ethanethiol inhibitor adsorbed on uncovered Rh(111) (intact molecule, surface coverage 1.01 nm^-2) was studied in rev-vdW-DF2 (remark: at best metastable, as a reacted form is lower in r2SCAN+rVV10), where its shortest bond from adsorbate S to surface Rh equals 2.26 Å.